Simulation summary

Q: What does r2SCAN meta-GGA give for rhenium at the Σ9 (114)[1-10] symmetric tilt grain boundary in bcc tungsten (substituting for W 3.5 Å from the boundary plane, one solute atom per 0.85 nm²) (remark: this method missed its lab check)?
A: The dopant or impurity segregation energy, bulk W substitutional site as zero (negative if trapped) is -0.25 eV.